Calculated properties

* Sn(100) on BaO-ended BaZrO3(001) (cubic perovskite structure): r2SCAN+rVV10 (remark: this method failed a lab check: a work of adhesion's change between two substrates) work of interfacial separation per unit area 0.640 J/m², adhesion energy Wad (capped at twice the metal's surface energy) 0.644 J/m², equilibrium contact angle 85.2 deg
* Au(111) (Fm-3m)/K3OI(100) (Pm-3m) interface: r2SCAN+rVV10 (remark: this method failed a lab check: work of separation) interface separation energy 0.929 J/m²
* LiI(100) (Fm-3m)/Li2Se(111) (Fm-3m) interface, fit 4: r2SCAN+rVV10 interface separation energy 0.239 J/m², d_min (film–substrate) 2.62 Å, dipole potential step across the interface 0.0978 eV
* Te3SeO8(001) (P-1)/SnSe(100) (Pnma) interface: r2SCAN+rVV10 interface separation energy 0.308 J/m², d_min (film–substrate) 3.23 Å, dipole potential step across the interface -0.0104 eV